CaSi2 (I41/amd) by DFT (r2SCAN) -> calcium 3d density of states at the Fermi energy per eV per calcium atom 0.17, silicon 3p density of states at the Fermi energy per eV per silicon atom 0.20
Cs2Ce2PuS6 (C2/m) by r²SCAN+rVV10 -> cerium 5d density of states at the Fermi energy per eV per cerium atom 0.008, cerium 4f density of states at the Fermi energy per eV per cerium atom 4.90, plutonium 6d density of states at the Fermi energy per eV per plutonium atom 0.010, plutonium 5f density of states at the Fermi energy per eV per plutonium atom 2.57, sulfur 3p density of states at the Fermi energy per eV per sulfur atom 0.011
monoclinic Ce2PtP2O (C2/m) by DFT (r2SCAN) -> cerium 5d density of states at the Fermi energy per eV per cerium atom 0.18, cerium 4f density of states at the Fermi energy per eV per cerium atom 2.45, platinum 5d density of states at the Fermi energy per eV per platinum atom 0.16, phosphorus 3p density of states at the Fermi energy per eV per phosphorus atom 0.13, oxygen 2p density of states at the Fermi energy per eV per oxygen atom 0.017
tetragonal Ba2IrAu3Sn4 (P-4m2) by DFT (r2SCAN) -> barium 5d density of states at the Fermi energy per eV per barium atom 0.55, iridium 5d density of states at the Fermi energy per eV per iridium atom 1.04, gold 5d density of states at the Fermi energy per eV per gold atom 0.12, tin 5s density of states at the Fermi energy per eV per tin atom 0.076, tin 5p density of states at the Fermi energy per eV per tin atom 0.52
orthorhombic LaFeSb2 (Pmma) by DFT (r2SCAN) -> lanthanum 5d density of states at the Fermi energy per eV per lanthanum atom 0.34, lanthanum 4f density of states at the Fermi energy per eV per lanthanum atom 0.074, iron 3d density of states at the Fermi energy per eV per iron atom 0.70, antimony 5s density of states at the Fermi energy per eV per antimony atom 0.018, antimony 5p density of states at the Fermi energy per eV per antimony atom 0.17
La3RuIn (P21/m) by DFT (r2SCAN) -> lanthanum 5d density of states at the Fermi energy per eV per lanthanum atom 0.72, lanthanum 4f density of states at the Fermi energy per eV per lanthanum atom 0.067, ruthenium 4d density of states at the Fermi energy per eV per ruthenium atom 0.30, indium 5s density of states at the Fermi energy per eV per indium atom 0.020, indium 5p density of states at the Fermi energy per eV per indium atom 0.39
monoclinic ScNi2Zn2 (C2/m) by DFT (r2SCAN) -> scandium 3d density of states at the Fermi energy per eV per scandium atom 0.67, nickel 3d density of states at the Fermi energy per eV per nickel atom 0.51, zinc 3d density of states at the Fermi energy per eV per zinc atom 0.008
monoclinic In6SnBi2 (C2/m) by r²SCAN+rVV10 -> indium 5s density of states at the Fermi energy per eV per indium atom 0.10, indium 5p density of states at the Fermi energy per eV per indium atom 0.30, tin 5s density of states at the Fermi energy per eV per tin atom 0.050, tin 5p density of states at the Fermi energy per eV per tin atom 0.55, bismuth 6s density of states at the Fermi energy per eV per bismuth atom 0.045, bismuth 6p density of states at the Fermi energy per eV per bismuth atom 0.40